Calculated properties

clean Rh(111) surface, C atom (bonded to H and C, and to 2 Rh of the surface; one of 2 alike) of intact adsorbed C2H2, coverage 1.01 per nm²; PBEsol ΔSCF on r²SCAN+rVV10 geometries; Fermi-referenced C 1s XPS binding energy calibrated to a single measured peak: 283.66 eV
bare NiSi(010), in the setting Pnma, whose b is the shortest axis, C atom (in C2H5Ga; bonded to 2 H, C and Ga) of reacted GaEt3 (split into C2H5Ga (on Ni) and 2 × C2H5 (on Si)), coverage 0.89 per nm²; RPBE ΔSCF on r²SCAN+rVV10 geometries (remark: its lab check passed, but had no case like this; the thin slab distorts; the surface is metastable, as it has a lower form; other products may be lower); Fermi-referenced C 1s XPS binding energy calibrated to a single measured peak: 284.10 eV
a-Al2O3 functionalized with OH at 7.2 groups/nm², C atom (in a molecule with no bond to the surface; bonded to H, N and C; one of 2 alike) of intact adsorbed pyrrole, coverage 0.90 per nm²; HSE06 ΔSCF on r²SCAN+rVV10 geometries (remark: one small patch, and a learned potential made the glass; the surface is metastable, as it has a lower form; a bond of the surface opens); C 1s XPS peak position on a binding-energy scale zeroed at the adsorbate-free surface's vacuum level and calibrated with one measured line: 289.79 eV
a-SiO2 functionalized with OH at 4.1 groups/nm², C atom (in a molecule with no bond to the surface; bonded to 2 H, O and C; C-O 1.43 Å, C-C 1.51 Å; one of 2 alike) of intact adsorbed (3-aminopropyl)triethoxysilane, coverage 0.69 per nm²; HSE06 ΔSCF on r²SCAN+rVV10 geometries (remark: its lab check passed, but had no case like this; one small patch, and a learned potential made the glass; the surface is metastable, as it has a lower form); C 1s XPS peak position on a binding-energy scale zeroed at the adsorbate-free surface's vacuum level and calibrated with one measured line: 292.54 eV
bare Cu(111), C atom (in C5H5; bonded to H and 2 C, and to Cu of the surface; one of 4 alike) of reacted MgCp2 (split into C5H5Mg (on Cu) and C5H5 (on Cu)), coverage 1.14 per nm²; r²SCAN ΔSCF on r²SCAN+rVV10 geometries (remark: its lab check passed, but had no case like this; other products may be lower); Fermi-referenced C 1s XPS binding energy calibrated to a single measured peak: 284.07 eV
O-terminated TiN(111) (1 ML of O on the sites of the next N layer, with H on one third of the O atoms), C atom (bonded to 2 H, C and Ga; one of 3 alike) of intact adsorbed GaEt3, coverage 1.08 per nm²; r²SCAN ΔSCF on r²SCAN+rVV10 geometries (remark: its lab check passed, but had no case like this; an idealized termination; the hole is probably overscreened in this small cell); Fermi-referenced C 1s XPS binding energy calibrated to a single measured peak: 284.08 eV
hydroxyl-covered monoclinic HfO2(-111) with OH densities of 2.3 nm⁻² (terminal) and 2.3 nm⁻² (bridging), C atom (bonded to 3 H and C) of intact adsorbed BuPO3H2, coverage 0.76 per nm²; PBEsol ΔSCF on r²SCAN+rVV10 geometries (remark: its lab check passed, but had no case like this; at best metastable, as a reacted form is lower); C 1s XPS peak position on a binding-energy scale zeroed at the adsorbate-free surface's vacuum level and calibrated with one measured line: 289.65 eV
bare W(110), C atom (in C2H6Al; bonded to 3 H and Al) of the adsorbed product of the step AlMe3 → AlMe2* + Me*, coverage 0.88 per nm²; r²SCAN ΔSCF on r²SCAN+rVV10 geometries (remark: its lab check passed, but had no case like this; the product may have lower forms); Fermi-referenced C 1s XPS binding energy calibrated to a single measured peak: 283.26 eV
bare RuAl(110), C atom (in C5CrO5; bonded to O and Cr, and to 2 Ru and Al of the surface; one of 2 alike) of reacted Cr(CO)6 (split into C5CrO5 (on Al and Ru) and CO (on Al and Ru)), coverage 1.00 per nm²; r²SCAN ΔSCF on r²SCAN+rVV10 geometries (remark: its lab check passed, but had no case like this; other products may be lower); Fermi-referenced C 1s XPS binding energy calibrated to a single measured peak: 284.98 eV
Ru(0001) with one hcp-bound O atom per four top-layer Ru atoms (2×2 periodicity), C atom (bonded to 3 H and Al, and to Ru of the surface) of intact adsorbed AlMe3, coverage 0.99 per nm²; r²SCAN ΔSCF on r²SCAN+rVV10 geometries (remark: its lab check passed, but had no case like this; partly dissociated, with a bond stretched by over 18%; at best metastable, as a reacted form is lower); Fermi-referenced C 1s XPS binding energy calibrated to a single measured peak: 283.49 eV
silicon (100) surface in the 2×1 reconstruction with one hydrogen atom bonded to each dimer atom, C atom (in C11H21O2; bonded to 4 C; one of 2 alike) of reacted 2,2,6,6-tetramethyl-3,5-heptanedione (enol) (turned into C11H21O2 (with H from the slab, on Si)), coverage 0.42 per nm²; r²SCAN ΔSCF on r²SCAN+rVV10 geometries (remark: its lab check passed, but had no case like this; other products may be lower); C 1s XPS peak position on a binding-energy scale zeroed at the adsorbate-free surface's vacuum level and calibrated with one measured line: 289.53 eV
hydroxylated monoclinic ZrO2(-111) surface (4.5 bridging OH/nm²), C atom (in C9H17N2Zr; bonded to H, 2 C and Zr; one of 5 alike) of the adsorbed product of the step O-H* + ZrCp(NMe2)3 → O-Zr(C5H5)(NMe2)2* + HNMe2, coverage 0.75 per nm²; HSE06 ΔSCF on r²SCAN+rVV10 geometries (remark: its lab check passed, but had no case like this; the product may have lower forms); C 1s XPS peak position on a binding-energy scale zeroed at the adsorbate-free surface's vacuum level and calibrated with one measured line: 289.30 eV
clean (001)-oriented C54 TiSi2 surface, C atom (bonded to 2 H, C and Ga; one of 2 alike) of intact adsorbed GaEt3, coverage 0.64 per nm²; RPBE ΔSCF on r²SCAN+rVV10 geometries (remark: its lab check passed, but had no case like this; the thin slab distorts; the surface is metastable, as it has a lower form; at best metastable, as a reacted form is lower); Fermi-referenced C 1s XPS binding energy calibrated to a single measured peak: 283.83 eV
Mo(110) slab with a p(2×1) array of O adatoms in threefold-coordinated hollows (½ monolayer), C atom (in C3H9Si; bonded to 3 H and Si; one of 3 alike) of the adsorbed product of the step SiMe3(NMe2) → SiMe3* + NMe2*, coverage 0.89 per nm²; PBEsol ΔSCF on r²SCAN+rVV10 geometries (remark: its lab check passed, but had no case like this; the product may have lower forms; the hole is probably overscreened in this small cell); Fermi-referenced C 1s XPS binding energy calibrated to a single measured peak: 284.37 eV
bare β-Si3N4(0001), C atom (bonded to H and 2 C, and to N of the surface; C-C 1.55 to 1.57 Å, C-surface N 1.49 Å) of intact adsorbed aniline, coverage 0.67 per nm²; PBEsol ΔSCF on r²SCAN+rVV10 geometries (remark: its lab check passed, but had no case like this; the surface is metastable, as it has a lower form); C 1s XPS peak position on a binding-energy scale zeroed at the adsorbate-free surface's vacuum level and calibrated with one measured line: 291.79 eV
uncovered (111) face of CoSi2 with a terminal silicon–cobalt–silicon trilayer, C atom (in C3H5O; bonded to 2 H and 2 C) of reacted EtCOOH (split into C3H5O (on Co and Si) and OH (on Si)), coverage 0.91 per nm²; r²SCAN ΔSCF on r²SCAN+rVV10 geometries (remark: its lab check passed, but had no case like this; other products may be lower); Fermi-referenced C 1s XPS binding energy calibrated to a single measured peak: 284.35 eV